DFT results

Formula	Space group	Case	Functional	Remark	E$_{rel}$ (q = -1, from the q = 0 geometry) [eV]	Huang–Rhys factor S for relaxation in charge state -1 from the geometry of charge state 0
monoclinic HfO$_2$	P2$_1$/c, #14	C$_\text{i}$ defect, total spin moment of 0 μB in the 0 charge state and 1 μB in the -1 charge state, with a metastable structure in the -1 charge state	HSE	one charge is never the lowest (negative U); from an extrapolated curve; such values missed their lab check	1.76	58